gaseous Hf(NHtBu)(OMe)3, name: (tert-butylamido)trimethoxohafnium by ωB97M-V//ωB97X-D3(BJ) => cation relaxation energy (E_relaxed − E_neutral geometry) -0.59 eV
gaseous La(NH2)(NEtMe)2, name: amidobis(ethylmethylamido)lanthanum by ωB97M-V//ωB97X-D3(BJ) => cation relaxation energy (E_relaxed − E_neutral geometry) -0.65 eV, anion energy change on optimisation from the neutral molecule's geometry -0.09 eV
gaseous Co(CO)(NO)(py), name: carbonyl(nitrosyl)(pyridine)cobalt by ωB97M-V//ωB97X-D3(BJ) (remark: spin-contaminated) => cation relaxation energy (E_relaxed − E_neutral geometry) -0.27 eV, anion energy change on optimisation from the neutral molecule's geometry -0.26 eV
gaseous Nb(tBu)Cl4, name: (tert-butyl)tetrachloroniobium by ωB97M-V//ωB97X-D3(BJ) => cation relaxation energy, E(relaxed) − E(at neutral geometry), for a cation in loosely bound fragments -2.30 eV, anion energy change on optimisation from the neutral molecule's geometry -0.35 eV
gaseous Pt(OH)(dmap), name: (1-dimethylamino-2-propoxo)(hydroxo)platinum by ωB97M-V//ωB97X-D3(BJ) => cation relaxation energy (E_relaxed − E_neutral geometry) -0.68 eV, anion energy change on optimisation from the neutral molecule's geometry -0.75 eV
gaseous CoF(iPr-amd), name: (N,N'-diisopropylacetamidinato)fluorocobalt by ωB97M-V//ωB97X-D3(BJ) (remark: a ground state's spin is unsure; not a one-electron transition, so may not be a spectrum's first strong band) => cation relaxation energy (E_relaxed − E_neutral geometry) -0.13 eV
gaseous SbH(NEtMe)2, name: bis(ethylmethylamido)hydridoantimony by ωB97M-V//ωB97X-D3(BJ) => cation relaxation energy (E_relaxed − E_neutral geometry) -0.48 eV